Relaxed structures from a DFT study of these cases:
- solid Fe(C9H14P)(C5H5) (C9H14P has SMILES CC(C)(C)[PH+]=C1C=CC=C1); molecular crystal
- gaseous Fe(C9H14P)(C5H5) (C9H14P has SMILES CC(C)(C)[PH+]=C1C=CC=C1)

They can include metastable forms, forms that only their symmetry keeps from distorting, and reference structures, such as a clean host or a free molecule. Many lattices were held, and may come from another functional.

The crystal (Fe(C9H14P)(C5H5)), relaxed in rev-vdW-DF2 with the lattice free:
{"group": "P2_12_12_1", "cell": {"a": 5.805, "b": 9.859, "c": 22.389}, "sites": [["C", "4a", 0.0153, 0.8879, 0.3415], ["C", "4a", 0.0255, 0.9958, 0.5462], ["C", "4a", 0.0285, 0.9839, 0.3895], ["C", "4a", 0.0509, 0.3781, 0.7075], ["C", "4a", 0.0737, 0.9453, 0.7457], ["C", "4a", 0.101, 0.7815, 0.8198], ["C", "4a", 0.1034, 0.1332, 0.0494], ["C", "4a", 0.1155, 0.1213, 0.8806], ["C", "4a", 0.1243, 0.8979, 0.0927], ["C", "4a", 0.1808, 0.2112, 0.29], ["C", "4a", 0.1976, 0.1099, 0.2441], ["C", "4a", 0.212, 0.9923, 0.0432], ["C", "4a", 0.2352, 0.8227, 0.3362], ["C", "4a", 0.2417, 0.0206, 0.9141], ["Fe", "4a", 0.2332, 0.9725, 0.8257], ["H", "4a", 0.0077, 0.027, 0.7177], ["H", "4a", 0.0268, 0.4506, 0.9106], ["H", "4a", 0.0282, 0.2706, 0.3008], ["H", "4a", 0.0413, 0.43, 0.9896], ["H", "4a", 0.0588, 0.5955, 0.9583], ["H", "4a", 0.0591, 0.0788, 0.2143], ["H", "4a", 0.0599, 0.7169, 0.8578], ["H", "4a", 0.065, 0.6471, 0.6124], ["H", "4a", 0.0655, 0.3929, 0.4067], ["H", "4a", 0.0862, 0.6295, 0.453], ["H", "4a", 0.1099, 0.5501, 0.0951], ["H", "4a", 0.1337, 0.3691, 0.1868], ["H", "4a", 0.1498, 0.1776, 0.093], ["H", "4a", 0.1657, 0.2025, 0.0142], ["H", "4a", 0.1824, 0.9358, 0.1367], ["H", "4a", 0.1911, 0.7937, 0.0872], ["H", "4a", 0.2161, 0.2527, 0.8029], ["H", "4a", 0.2247, 0.1926, 0.4691], ["H", "4a", 0.228, 0.3988, 0.6943], ["P", "4a", 0.1083, 0.9144, 0.9707]]}

A free molecule (14 C, 1 Fe, 19 H and 1 P atoms), relaxed in rev-vdW-DF2:
35
pbc="F F F"
H -0.14 -0.282 -2.086
H 1.507 -1.917 -3.47
H 2.957 -2.723 -2.823
H 1.337 -3.358 -2.432
H 2.328 0.295 -2.461
H 3.764 -0.534 -1.805
H 2.702 0.398 -0.72
H 2.439 -1.672 0.772
H 1.88 -3.213 0.067
H 3.502 -2.585 -0.329
H -2.698 2.371 -1.161
H -2.874 3.503 1.298
H -3.025 -0.307 -0.875
H -3.317 1.525 3.1
H -3.411 -0.829 1.753
H 0.287 3.153 1.721
H -0.152 1.157 3.501
H 0.465 2.046 -0.751
H -0.261 -1.182 2.129
P 0.061 -1.187 -0.993
C 1.918 -2.436 -2.588
C 2.712 -0.269 -1.595
C 2.454 -2.295 -0.136
C 1.891 -1.536 -1.345
C -2.894 1.847 -0.228
C -2.987 2.445 1.071
C -3.071 0.433 -0.079
C -3.22 1.399 2.024
C -3.272 0.156 1.313
C 0.222 2.092 1.488
C -0.01 1.037 2.429
C 0.314 1.509 0.183
C -0.066 -0.198 1.706
C 0.138 0.081 0.304
Fe -1.481 1.078 1.02
